Calculated properties

| Crystal | Method | Remark | Reaction energy (each species adsorbed separately) [eV] |
|---|---|---|---|
| CH3C(C)C(CH3)O(ads) → CH3C(C)C(CH2)O(ads) + H(ads) on the Ru(0001) surface | optB88-vdW//rev-vdW-DF2 | not checked against measurements | -0.11 |
| conversion of surface-bound MoOCl4 and SiH3 into surface-bound MoOCl3 and SiH3Cl on Mo(321) | optB88-vdW//rev-vdW-DF2 | this method puts whole depositions too far uphill | 0.16 |